Calculated properties

PET-OMat-S (machine-learned potential) gives the Co_Rh defect in Mg3Rh2PdIn3 (P-62m) (1 in 6) a substitutional energy of 1.43 eV.
PBEsol+DMFT gives Fe2Co2Al7(100) (C2/m) (8.9 Å film) a computed energy band gap of 0.00 eV.
DFT-r2SCAN gives Nb substituting for Zr (13-fold site) in Zr3AgZn2 (P4/mmm) (1 in 12) (remark: doubtful: it includes the strain energy of another functional's geometry) a substitutional energy of 0.76 eV.
PET-OMAD-S (machine-learned potential) predicts that PdCu2(001) (I4/mmm) (8.9 Å film) has a surface energy per unit area of 1.93 J m⁻².
SG4 gives Y2BiTe(11-20) (R-3m) (8.7 Å film) a WF of 3.32 eV.
DFT-r2SCAN predicts that the neutral V_S defect in Ga2SSe2 (I41md) (30-atom cell) has a computed widest band gap in the vicinity of the Fermi level of 0.640 eV and a computed energy gap between occupied and unoccupied states of 0.640 eV.
r2SCAN+D3(BJ) gives a nanosheet of Hf2ZrS3Se3 (P31m) (2 layers) an electron band mass of 0.45 m_e.
DFT-r2SCAN gives Ca4Zn3Sn(10-10) (R-3m) (6.0 Å film) a mean nearest-neighbour (NN) spacing of 2.922 Å, a film thickness (nucleus to nucleus) of 4.744 Å and a closest atom–atom distance of 2.565 Å.
DFT-PBEsol predicts that the neutral Cu_i defect in Zn3Se2Te (P3m1) (24-atom cell) (remark: doubtful) has a net spin magnetization integrated over the cell of 0.000 Bohr magnetons and a largest local magnetic moment (spin contribution) of 0.000 Bohr magnetons.
r2SCAN+SOC predicts that the (101) surface of MoSi2-type Ti2Pd (I4/mmm) (11.8 Å film) has a WF of 3.24 eV.
SOGGA11 gives the In_Zr defect (15-fold site) in Mn5Si3-type Zr5Si3 (P63/mcm) (1 in 20) (remark: doubtful: it includes the strain energy of another functional's geometry) a substitutional energy of 1.67 eV.
DFT-HSE06 gives HfMo2N3(10-10) (P6322) (13.0 Å film) an electronic DOS in a window of about ±0.2 eV centered on the Fermi energy of 0.241 states/eV per atom.